Computed values

[derived from G₀W₀@r2SCAN (with r2SCAN's spin-orbit coupling added)] KSnGeH [No. 156]: calculated absolute difference between the G0W0+SOC band gap and 1.7 eV = 0.64 eV